First-principles data

We ran DFT (r2SCAN) on Cs3TaS2Se2 (space group Fmm2) (+2% biaxial strain in the (001) plane, other dimensions held) and found that its lowest zone-center optical phonon frequency (negative if imaginary) is 32.25 cm⁻¹.
When trigonal W2HfSi2C5 (space group No. 156) is calculated with DFT (r2SCAN), the cell volume per atom is 12.4 A^3/atom.
We ran hybrid DFT (HSE06) on tetragonal LiCuSc2Se4 (space group No. 121) and found that its calculated density is 3.889 g/cm3, its mean NN distance is 2.514 Å, its lattice parameter a is 5.935 Å, its c-axis length is 11.55 Å and its average of the 4 shortest interatomic distances from the Sc site is 2.573 Å.
We ran r2SCAN+D3(BJ) on LiAlS2 (space group P-3m1) and found that its hole conductivity effective mass (directional harmonic mean) is 0.706 m0.